Q: What does transition-state theory on rev-vdW-DF2//r2SCAN+rVV10 give for the reaction [C8H17O3P]H* + Ru(EtCp)2 → [C8H17O3P]Ru(EtCp)* + EtCpH (Ru(EtCp)2 = bis(ethylcyclopentadienyl)ruthenium) at a full inhibitor layer of octylphosphonic acid (bound by OctPO3H2 + OH* → PC8H18O3* + H2O; 4.1 per nm²), less one molecule per cell, on amorphous SiO2 with 4.1 OH per nm² (1.45 nm² cell, gas at 10 Pa) (remark: not checked against measurements; one patch of a glass that a learned potential made; the reference layer relaxed to a lower form; the separated products may be too high; the slab has a lower form; with estimated vibrations)?
A: The Ea for desorption of the gaseous product (Arrhenius, 250 °C) is 1.44 eV and the log10(k_des/s⁻¹) of the gaseous product at 250 °C is 6.6.

Q: What does r2SCAN+rVV10 give for the reaction Co(CO)3(NO) → Co(CO)2(NO)* + CO* on bare (0001) face of ruthenium (cell footprint 1.01 nm²) (remark: this method missed its lab check on barriers; the saddle may be that of another motion)?
A: The activation energy from the adsorbed state is 0.27 eV and the transition-state level, with the zero of energy at the separated reactants is -3.88 eV.

Q: What does transition-state theory on r2SCAN+rVV10 give for the reaction RuCpEt(CO)2 → Ru(C5H5)(CO)2* + Et* (RuCpEt(CO)2 = dicarbonyl(cyclopentadienyl)(ethyl)ruthenium) at a full inhibitor layer of acetylacetone (enol) (bound by Hacac → C5H7O2* + ½ H2; 3.4 per nm²) on bare TiN(100) (1.78 nm² cell, gas at 10 Pa) (remark: not checked against measurements; from a constrained structure, not a true saddle; its electronic state is in doubt; with estimated vibrations)?
A: The log10(ν / s⁻¹) of the reaction out of the adsorbed state at 250 °C is 13.7 and the log10 k_fwd (k_fwd in s⁻¹, adsorbed reactant) at 250 °C is -32.6.

Q: What does transition-state theory on optB88-vdW//r2SCAN+rVV10 give for the reaction [C4H10O3P]* + Ru(tmm)(CO)3 → [C4H10O3P]Ru(tmm)(CO)2* + CO (Ru(tmm)(CO)3 = tricarbonyl(trimethylenemethane)ruthenium) at a full inhibitor layer of butylphosphonic acid (bound by BuPO3H2 → PC4H10O3* + ½ H2; 4.8 per nm²), less one molecule per cell, on bare (111) face of platinum (1.67 nm² surface unit cell, gas-phase pressure of 10 Pa) (remark: not checked against measurements; from a constrained structure, not a true saddle; the reference layer relaxed to a lower form; with estimated vibrations)?
A: The log10 of net reaction events per site per second at 150 °C, disregarding competing reactions is -13.5, the log10 of net reaction events per site per second at 250 °C, disregarding competing reactions is -11.3 and the log10 of net reaction events per site per second at 350 °C, disregarding competing reactions is -9.8.

Task: estimate the transition-state theory on r2SCAN+rVV10 result for tricarbonyl(trimethylenemethane)ruthenium adsorbed on a full inhibitor layer of aniline (bound by aniline → C6H6N* + ½ H2; 2.7 per nm²), less one molecule per cell, on bare W(110) (1.48 nm² cell, gas at 10 Pa) (remark: not checked against measurements; with estimated vibrations).
Answer: log10 of the equilibrium fractional coverage by the intact molecule at 250 °C, ignoring reactions 0.0

Q: What does rev-vdW-DF2//r2SCAN+rVV10 give for the reaction Hf(NMe2)4 → Hf(NMe2)3* + NMe2* (Hf(NMe2)4 = tetrakis(dimethylamido)hafnium) at a full inhibitor layer of butanethiol (bound by BuSH → C4H9S* + ½ H2; 6.5 per nm²), less one molecule per cell, on bare (110) face of NiAl (cell footprint 0.92 nm²) (remark: not checked against measurements; a product has no bond to the surface, and might desorb; a surface atom is drawn up, over an unknown barrier; includes a rearrangement of the surface; the inhibitors move aside, over an unknown barrier; the reference layer relaxed to a lower form)?
A: The reaction energy with the products still adsorbed, referenced to the separated reactants is 1.39 eV.

Task: estimate the transition-state theory on rev-vdW-DF2//r2SCAN+rVV10 (no better than guessing on published processes) result for the initial uptake of tetrakis(dimethylamido)hafnium with no inhibitor on bare RuO2(110) against amorphous HfO2 terminated by 6.7 OH per nm² (gas-phase precursor at a pressure of 10 Pa) (remark: this method missed its lab check on sticking probabilities; first steps on ideal surfaces, not a film's selectivity; one patch of a glass that a learned potential made; this approach missed its lab check on selectivity; uptake on RuO2(110) may be too high).
Answer: log₁₀(r(RuO2(110))/r(HfO2)), T = 150 °C 0.0, log₁₀(r(RuO2(110))/r(HfO2)), T = 250 °C 0.0 and log₁₀(r(RuO2(110))/r(HfO2)), T = 350 °C 0.2

Q: What does rev-vdW-DF2//r2SCAN+rVV10 give for the reaction AlEt3 → C6H14Al* + H* (by C-H scission; AlEt3 = triethylaluminium) at a full inhibitor layer of aniline (bound by aniline → C6H6N* + ½ H2; 5.4 per nm²) on bare (111) face of copper (cell footprint 1.48 nm²) (remark: not checked against measurements; from a constrained structure, not a true saddle)?
A: The transition-state level, with the zero of energy at the separated reactants is 3.81 eV, the activation energy from the adsorbed state is 4.31 eV and the transition-state destabilization by the inhibitor (positive if raised), inhibited minus uninhibited surface at their respective best sites is 3.89 eV.

Q: What does transition-state theory on r2SCAN+rVV10 give for the reaction O-[C3H9Si]* + MoCl5 → O-MoCl4* + [C3H9Si]Cl at a full inhibitor layer of (dimethylamino)trimethylsilane (bound by SiMe3(NMe2) + H* → SiC3H9* + C2H7N; 3.9 per nm²) on amorphous Ta2O5 with 4.7 OH/nm² (1.27 nm² surface unit cell, gas-phase pressure of 10 Pa) (remark: not checked against measurements; a higher saddle may lie on the way; an unconfirmed saddle; one patch of a glass that a learned potential made; other bonds change too; the slab has a lower form; with estimated vibrations)?
A: The log10(ν / s⁻¹) of the reaction out of the adsorbed state at 400 °C is 12.4.

Task: estimate the transition-state theory on HSE06-D3(BJ)//r2SCAN+rVV10 result for tricarbonyl(trimethylenemethane)ruthenium adsorbed on a full inhibitor layer of butylphosphonic acid (bound by BuPO3H2 → PC4H10O3* + H*; 2.8 per nm²), less one molecule per cell, on native cobalt oxide, modelled as wurtzite CoO(0001) with 5.7 bridging OH/nm² (cell footprint 1.40 nm²) (remark: not checked against measurements; with estimated vibrations).
Answer: molecular desorption activation energy from the local Arrhenius slope at 250 °C 0.87 eV, log10 k_des (k_des in s⁻¹) for desorption of the intact molecule at 150 °C 7.2, log10 k_des (k_des in s⁻¹) for desorption of the intact molecule at 250 °C 9.2 and log10 k_des (k_des in s⁻¹) for desorption of the intact molecule at 350 °C 10.5

Task: estimate the transition-state theory on optB88-vdW//r2SCAN+rVV10 result for the reaction F* + MoOCl4 → Cl* + MoOFCl3 on amorphous HfO2 slab terminated by 6.7 F per nm² (1.19 nm² surface unit cell, gas-phase pressure of 10 Pa) (remark: not checked against measurements; one patch of a glass that a learned potential made; the slab has a lower form; with estimated vibrations).
Answer: Ea for desorption of the gaseous product (Arrhenius, 250 °C) 1.39 eV and log10(k_des/s⁻¹) of the gaseous product at 250 °C 5.0

Q: What does rev-vdW-DF2//r2SCAN+rVV10 give for MoCl5 adsorbed on bare Si-Co-Si-terminated CoSi2(111) surface (cell footprint 1.10 nm²) (remark: not checked against measurements; a lower, reacted state exists)?
A: The molecular adsorption energy (negative if bound) is -2.43 eV.